{"formula": "monoclinic In2Cs2As2O", "sg": "C2/m, No. 12", "case": "(010) surface plane, 10.8 Å film", "xc": "r2SCAN+rVV10+SOC", "IP [eV]": 3.91}
{"formula": "monoclinic BiAuPtBaSb", "sg": "P21/m, No. 11", "xc": "HSE12s+SOC", "theoretical electronic band gap [eV]": 0.00}
{"formula": "tetragonal AuNb2", "sg": "P4/nmm, No. 129", "xc": "optPBE-vdW", "average DOS within approximately ±0.4 eV of the Fermi level [states/eV per atom]": 0.848}
{"formula": "ZrSn3S8", "sg": "P3m1", "xc": "PET-MAD-S 1.6+D3(BJ) (machine-learned potential)", "K0 [GPa]": 38}
{"formula": "La3Pd", "sg": "Cmcm", "case": "(110) surface, 7.3 Å film", "xc": "PET-OMat-S (machine-learned potential)", "surface energy σ [J/m²]": 0.84}
{"formula": "trigonal Cr3Ti3CN5", "sg": "P3m1, No. 156", "case": "neutral Cr vacancy (VCr) (site 3 of 3), 48-atom cell", "xc": "r2SCAN+rVV10", "remark": "not the ground state", "average DOS within approximately ±0.4 eV of the Fermi level [states/eV per atom]": 0.419, "spin polarisation near the Fermi level [%]": 44.76, "cell spin magnetic moment [Bohr magnetons]": 28.28, "largest on-site spin moment [Bohr magnetons]": 2.542}
{"formula": "monoclinic Zn3AuNi", "sg": "P21/m, No. 11", "case": "(010) surface plane, 7.3 Å film", "xc": "HSE06", "work function φ [eV]": 4.40}
{"formula": "rhombohedral W4Ti3", "sg": "R-3m, No. 166", "case": "(0001) surface plane, 6.3 Å film", "xc": "r²SCAN", "theoretical electronic band gap [eV]": 0.00}